Formula & Symmetry & System & Functional & Remark & Result \\
\hline
Li2NbPO6 & R3 & - & GGA-PBE & - & mean electron mass 1.63 m_e \\
tetragonal AgAuCa$_{2}$Sb$_{4}$ & #115 & in the La$_{2}$AuAgSb$_{4}$ lattice & GGA-PBEsol & - & density of states within about 0.2 eV of the Fermi level 0.540 states/eV per atom \\
ordered In$_{0.5}$Ga$_{0.5}$Se & - & 2D sheet & PET-OMat-S (machine-learned potential) & - & lowest optical phonon at the zone centre (negative if imaginary) 39.95 cm⁻¹ \\
trigonal ordered Mg$_{0.5}$Zn$_{0.5}$O & #156 & - & GGA-PBEsol & - & lowest optical phonon at the zone centre (negative if imaginary) 75.89 cm⁻¹; mean electronic relative permittivity 4.156; long-wavelength refractive index (mean over directions) 2.038; birefringence (extraordinary less ordinary index) -0.032 \\
tetragonal ordered Sn$_{0.5}$Ge$_{0.5}$O & #129 & - & LDA & - & volume 14.9 Å³/atom \\
Ga3Al2BN6 & Cm & - & optB88-vdW & doubtful: it includes the strain energy of another functional's geometry & energy of formation -0.93 eV/atom \\
monoclinic ordered Ge$_{0.25}$Si$_{0.75}$O$_{2}$ & #10 & uniaxial strain ε = -1.6% along [100] & PET-OMat-S (machine-learned potential) & - & volume 8.4 Å³/atom \\
CoPd3Ge2Si2 & Pm & - & GGA-PBE & - & density 8.038 g/cm³; mean distance to the nearest neighbour 2.409 Å; lattice constant a 5.604 Å; lattice constant b 3.435 Å; lattice constant c 6.220 Å; β of the conventional cell 90.11 ° \\
orthorhombic BaO$_{9}$Sn$_{3}$Sr$_{2}$ & #65 & - & GGA-PBE & - & mean electron mass 0.16 m_e \\
monoclinic Fe$_{4}$Ni$_{3}$Pt & #12 & (001)-plane biaxial strain: +2% & GGA-PBE & - & net moment 1.61 μB/atom \\
AlB2-type B$_{2}$Nb & - & - & GGA-PBE & - & lowest optical phonon at the zone centre (negative if imaginary) 414.8 cm⁻¹ \\
Mg3PbO4 & I4mm & - & rev-vdW-DF2 & - & theoretical band gap 1.44 eV \\
monoclinic GeSi$_{10}$Sn & #8 & (001)-plane biaxial strain: +1.2% & GFN1-xTB (tight binding) & - & energy relative to the unstrained cell 3.235 meV/atom; mean in-plane stress, positive in tension 1.866 GPa \\
monoclinic ordered W$_{0.5}$Mo$_{0.5}$GeSi & #8 & - & r²SCAN & - & density of states within about 0.2 eV of the Fermi level 0.092 states/eV per atom \\
trigonal C$_{3}$Nb$_{4}$Ta$_{2}$ & #164 & uniaxial strain ε = +1.5% along [1-100] & GGA-PBE & - & mean transverse strain -0.401 % \\
tetragonal LaLiO$_{7}$Sb$_{2}$ & #119 & (001)-plane biaxial strain: -4.5% & LDA & doubtful & energy relative to the unstrained cell 27.73 meV/atom \\